Simulation summary

[HSE06 on r2SCAN+rVV10 geometries] zinc blende Al0.67Sc0.33N with As on 8.33% of the anion sites, stress-free, one quasi-random Al32Sc16N44As4 cell (remark: not checked against measurements): energy difference from the wurtzite phase, E − E_wurtzite = 103.7 meV per formula unit
[DFT (LDA)] layered hexagonal (held flat) Al0.75Sc0.25N with As on 2.08% of the anion sites, stress-free, one quasi-random Al36Sc12N47As cell (remark: not checked against measurements): energy difference from the wurtzite phase, E − E_wurtzite = 118.5 meV per formula unit
[DFT-PBEsol] rock salt-type GaN:Li,Si (8.33% Li, 16.7% Si, relative to all cations), no applied stress, one SQS realization with cell contents Ga36Si8Li4N48 (remark: the same calculation in r2SCAN+rVV10 missed its lab check): energy difference from the wurtzite phase, E − E_wurtzite = 697.5 meV per formula unit
[HSE06 on r2SCAN+rVV10 geometries] layered hexagonal (held flat) Al0.67Sc0.33N with C on 4.17% of the anion sites and O on 4.17% of the anion sites, no applied stress, one SQS realization with cell contents Al32Sc16C2N44O2 (remark: not checked against measurements): energy difference from the wurtzite phase, E − E_wurtzite = 85.5 meV per formula unit